Simulation summary

r2SCAN predicts that rhombohedral Ba2PdGe (11-20) [R3m, no. 160] (4.5-Å-thick slab) has an electron work function of 2.65 eV.
PBEsol gives tetragonal Hf3Zn2In (110) [P4/mmm, no. 123] (8.5-Å-thick slab) an electron work function of 3.96 eV.
r2SCAN predicts that monoclinic PdCo3SiGe3 (010) [Cm, no. 8] (3.6-Å-thick slab) has an electron work function of 4.83 eV.
r²SCAN+rVV10 predicts that the (0001) surface of Pt3In [P63/mmc] (9.2 Å film) has an electron work function of 5.22 eV.
HSE06 gives orthorhombic BaNi2Si (100) [Pmmn, no. 59] (10.0-Å-thick slab) an electron work function of 2.57 eV.
HSE06 predicts that a slab cut parallel to the (001) plane of YZn3 (film thickness ~10 Å) has an electron work function of 3.20 eV.
r2SCAN predicts that tetragonal PtCu8 (001) [I4/mmm, no. 139] (3.6-Å-thick slab) has an electron work function of 4.84 eV.
HSE06 predicts that orthorhombic CaAuIn (100) [Pnma, no. 62] (3.6-Å-thick slab) has an electron work function of 2.86 eV.
r²SCAN+D3(BJ)-ATM+SOC gives the (110) surface of HfZr2Cu [P4/mmm] (11.1 Å film) an electron work function of 3.84 eV.
PBEsol gives monoclinic Zr8C3N2 (110) [C2/m, no. 12] (5.6-Å-thick slab) an electron work function of 3.37 eV.
MS-B86bl gives rhombohedral CuAl3 (11-20) [R-3m, no. 166] (5.6-Å-thick slab) an electron work function of 4.15 eV.
r2SCAN predicts that tetragonal HfTiSi (001) [P4/nmm, no. 129] (14.5-Å-thick slab) has an electron work function of 3.34 eV.